Computed values

We ran r2SCAN on Cd2ZnTe3 [Imm2] and found that its hole mass (harmonic mean over directions) is 0.216 m_e.
When CsCl-type KBr is calculated with optB86b-vdW, the hole mass (harmonic mean over directions) is 1.057 m_e.
When LaLuO₃ [R3̄c] (at 12 GPa) is calculated with revPBE+D3(BJ), the hole mass (harmonic mean over directions) is 0.959 m_e.
We ran TPSS on B1 NaH (-1.2% uniaxial strain along [001]) (remark: doubtful) and found that its hole mass (harmonic mean over directions) is 1.512 m_e.
We ran PBE on AgBiI4 [Imma] (+4.5% shear strain between [100] and [001]) (remark: doubtful) and found that its hole mass (harmonic mean over directions) is 1.285 m_e.
When Na₂Zn₂O₃ [P2₁/c] (-2.4% biaxial strain in the (100) plane) is calculated with mBJ, the hole mass (harmonic mean over directions) is 1.281 m_e.
We ran LDA on PbSi₅C₆ [P3m1] and found that its hole mass (harmonic mean over directions) is 0.609 m_e.
When SnSi5C6 [P3m1] is calculated with PW91, the hole mass (harmonic mean over directions) is 0.610 m_e.
When a freestanding sheet of WSSe (+2% biaxial strain in its plane) is calculated with PBE, the hole mass (harmonic mean over directions) is 2.054 m_e, the energy relative to the unstrained cell is 11.62 meV/atom and the mean in-plane stress, positive in tension is 2.968 N/m.
We ran PBEsol on CuNbO3 [R-3c] and found that its hole mass (harmonic mean over directions) is 2.069 m_e, its shear modulus (Hill average) is 43.18 GPa, its Young's modulus (Hill average) is 121.9 GPa, its elastic constant C11 is 348.7 GPa, its elastic constant C12 is 209.0 GPa and its elastic constant C13 is 174.0 GPa.
When NaLiY₂Te₄ [Cm] is calculated with PBEsol, the hole mass (harmonic mean over directions) is 0.280 m_e.
We ran PBE on cubic BaF₂ (remark: doubtful) and found that its hole mass (harmonic mean over directions) is 4.209 m_e.